Compound & Symmetry & System & Method & Remark & Energy of formation [eV/atom] & expt. \\
\hline
Hg2NbF6 & P-31m, trigonal & - & SevenNet-0 (machine-learned potential) & - & -2.29 & - \\
CuRhF6 & P-31c & - & SevenNet-l3i5+D3(BJ) (machine-learned potential) & - & -1.49 & - \\
VSn2S5Se & Cm, monoclinic & 2D sheet, 1-layer-thick film & r2SCAN+D3(BJ) & doubtful: it includes the strain energy of another functional's geometry & -0.55 & - \\
CaTa4O11 & P6322, hexagonal & - & GGA-PBEsol & - & -3.02 & - \\
In6GaBi2 & C2/m, monoclinic & - & r2SCAN+D4+SOC & doubtful: it includes the strain energy of another functional's geometry & 0.07 & - \\
HfZr2S2Te3Se & Cm, monoclinic & - & HSE06+D3(BJ) & - & -1.37 & - \\
HfZrN & P3m1, trigonal & - & HSE & doubtful: it includes the strain energy of another functional's geometry & -1.30 & - \\
BeZn2Te3 & Imm2 & - & r²SCAN & - & -0.52 & - \\
ZrO2 & C2/m, monoclinic & - & SevenNet-l3i5 (machine-learned potential) & - & -3.29 & ZrO2 (phase not stated): formation enthalpy = -1100.6 kJ/mol (298 K) \\
Ir4CuPd3 & C222 & - & r²SCAN & - & 0.13 & - \\
RbScHgF6 & P312, trigonal & - & SOGGA & - & -2.82 & - \\
HfOsAs & P-62m, hexagonal & - & MS-B86bl & doubtful: it includes the strain energy of another functional's geometry & -0.61 & - \\